DFT results

A (100)-cut slab of CuGaPd (~8 Å thick, outermost Cu replaced by Pt) was studied in vdW-DF3-opt2 (remark: doubtful), where its D(E) averaged from about 0.2 eV below to about 0.2 eV above E_F equals 0.390 states/eV per atom. Within AM05, the (100) face of CuHfNi2 in I4/mmm (5.6 Å thick) is found to have a D(E) averaged from about 0.2 eV below to about 0.2 eV above E_F of 0.912 states/eV per atom. Within PBEsol, the (101) face of Mo2Ni in I4/mcm (7.4 Å thick) is found to have a D(E) averaged from about 0.2 eV below to about 0.2 eV above E_F of 1.159 states/eV per atom. The (100) face of NO5Sc5 in C2/m (14.0 Å thick) was studied in HSE06, where its D(E) averaged from about 0.2 eV below to about 0.2 eV above E_F equals 0.201 states/eV per atom.